DFT results

We ran mBJ on Rb2LiCrI6 (space group P-3m1, no. 164) and found that its net moment is 0.3 μB/atom.
When VPt4S6Se4 (space group P3m1, no. 156) is calculated with rev-vdW-DF2, the density of states within about 0.4 eV of the Fermi level is 0.301 states/eV per atom, the spin polarisation near the Fermi level is 51.55 % and the largest spin moment on one atom is 1.366 μB.
When LiAgGeN2 (space group P-4m2, no. 115) is calculated with SevenNet-l3i5 (machine-learned potential), the volume is 13 Å³/atom.
We ran SevenNet-0 (machine-learned potential) on GdSH (space group P4/nmm) (at 4 GPa) and found that its volume is 15 Å³/atom.
We ran HSE06+D3 on C26H16O2 (space group P21/c, no. 14) (under 1.5 GPa) and found that its calculated band gap is 2.5 eV.
When CH2ClI (space group Pna21, no. 33) ((001)-plane biaxial strain: +1%, cell clamped out of plane) is calculated with r2SCAN meta-GGA, the hole mass (harmonic mean over directions) is 2.814 m_e.
We ran PET-OMAD-S (machine-learned potential) on HfZrTi2Nb4Ge4 (space group Amm2, no. 38) (under 8 GPa) and found that its volume is 17 Å³/atom.
We ran HSE06 hybrid DFT on CsK2MnS4 (space group I-42m, no. 121) and found that its net moment is 0.2 μB/atom.